Calculated properties

Q: What does r²SCAN+rVV10//rev-vdW-DF2 give for CH3 on Al/Rh-terminated RhAl(110) with 9.9 preadsorbed Al atoms/nm² (1.01 nm² cell) (remark: the same calculation in rev-vdW-DF2 missed its lab check on clean surfaces)?
A: The adsorption energy (negative if bound) is -2.76 eV and the change in adsorption energy from the clean surface (positive if weaker) is -0.85 eV.

Q: What does ωB97M-V//r²SCAN+rVV10 give for O3 on non-hydrogen-terminated diamond(100)(2×1) with symmetric dimer rows (coverage 0.99 per nm², intact) (remark: the same calculation in r2SCAN+rVV10 missed its lab check)?
A: The adsorption energy (negative if bound) is -5.45 eV.

Q: What does RPBE//rev-vdW-DF2 give for SiH2Cl2 adsorbed on Ni/Si-terminated NiSi(111) precovered with 1.9 Me-amd per nm² (1.54 nm² cell, Me-amd: N,N'-dimethylacetamidinate) (remark: the same calculation in rev-vdW-DF2 missed its lab check on clean surfaces; an adsorbed state may be short-lived; the search may have missed a lower arrangement of the layer)?
A: The adsorption energy (negative if bound) is 0.08 eV.

Q: What does r²SCAN+rVV10//rev-vdW-DF2 give for HCHO adsorbed on the Ru(0001) surface with 1.9 preadsorbed EtCp ligands per nm² (1.59 nm² cell) (remark: the same calculation in rev-vdW-DF2 missed its lab check on clean surfaces)?
A: The adsorption energy (negative if bound) is -1.64 eV.

Task: estimate the rev-vdW-DF2 result for CH3 adsorbed on Rh(111) precovered with 11.9 O per nm² (1.01 nm² cell) (remark: this method missed its lab check on clean surfaces).
Answer: adsorption energy (negative if bound) -1.88 eV and change in adsorption energy from the clean surface (positive if weaker) 0.25 eV

Task: estimate the rev-vdW-DF2 result for CH3CHCH2 adsorbed on Al/Ru-terminated RuAl(110) (remark: this method missed its lab check).
Answer: adsorption energy (negative if bound) -1.37 eV and formation energy (against CH4(g) and H2(g)) 1.46 eV

Task: estimate the r²SCAN+rVV10 in VASP result for HNMe2 adsorbed on hydroxylated tetragonal SrTiO3(001), SrO-ended, with 3.3 OH that bridge two Sr and 3.3 lattice OH per nm² (coverage 0.83 per nm², intact) (remark: not checked against measurements; the real surface's reconstruction is left out; the surface is metastable, as it has a lower form).
Answer: adsorption energy (negative if bound) -0.90 eV

Task: estimate the RPBE//rev-vdW-DF2 result for Al(N(CH3)2)2(CH3) adsorbed on Al-terminated D023-ZrAl3(110) (remark: the same calculation in rev-vdW-DF2 missed its lab check).
Answer: adsorption energy (negative if bound) -1.31 eV and formation energy (against Al(s), CH4(g), NH3(g) and H2(g)) 3.61 eV

Q: What does optB88-vdW//rev-vdW-DF2 give for TiCl4 on Al-terminated Al3Ti(110) with 5.7 preadsorbed C2H5 per nm² (1.4 nm² cell) (remark: the same calculation in rev-vdW-DF2 missed its lab check on clean surfaces)?
A: The adsorption energy (negative if bound) is -0.52 eV.

Task: estimate the optB88-vdW//rev-vdW-DF2 result for adsorbed Al(CH3)3 on CoAl(110) (mixed Al/Co termination, Cl precoverage 6.6 nm⁻²) (0.91 nm² cell) (remark: the same calculation in rev-vdW-DF2 missed its lab check on clean surfaces).
Answer: adsorption energy (negative if bound) -0.62 eV

Task: estimate the rev-vdW-DF2 result for Si2Cl6 adsorbed on Si-terminated NbSi2(10-12) precovered with 13.7 Si per nm² (1.53 nm² cell) (remark: this method missed its lab check on clean surfaces; the layer has a lower arrangement that the search missed).
Answer: adsorption energy (negative if bound) -0.61 eV and change in adsorption energy from the clean surface (positive if weaker) -0.09 eV

Q: What does r²SCAN+rVV10//rev-vdW-DF2 give for Si2H6 adsorbed on Si-terminated NiSi2(111) precovered with 9.5 Cl per nm² (1.15 nm² cell) (remark: the same calculation in rev-vdW-DF2 missed its lab check on clean surfaces; the surface itself rearranges)?
A: The adsorption energy (negative if bound) is -0.25 eV and the change in adsorption energy from the clean surface (positive if weaker) is 0.10 eV.

Q: What does RPBE//rev-vdW-DF2 give for Si2Cl6 adsorbed on Co/Si-terminated CoSi(100) precovered with 2.6 CH2CHCH2 per nm² (1.17 nm² cell) (remark: the same calculation in rev-vdW-DF2 missed its lab check on clean surfaces; it may split as it lands)?
A: The adsorption energy (negative if bound) is 0.85 eV.

Task: estimate the r²SCAN+rVV10//rev-vdW-DF2 result for Ni(acac)2 adsorbed on Al-terminated Ni2Al3(10-11) (acac: acetylacetonate) (remark: the same calculation in rev-vdW-DF2 missed its lab check).
Answer: adsorption energy (negative if bound) -5.71 eV and formation energy (against Ni(s), CH4(g), H2O(g) and H2(g)) 6.70 eV

Task: estimate the RPBE-D3//r²SCAN+rVV10 result for HCOOH on the chlorinated monoclinic HfO2(-111) slab, terminal Cl at 2.3 nm⁻² and bridging Cl at 6.9 nm⁻² (coverage 0.76 per nm², intact) (remark: not checked against measurements).
Answer: adsorption energy (negative if bound) -0.11 eV

Q: What does rev-vdW-DF2//r²SCAN+rVV10 give for OH adsorbed on bare monoclinic WO3(001) (coverage 0.92 per nm², intact) (remark: not checked against measurements)?
A: The adsorption energy (negative if bound) is -1.11 eV.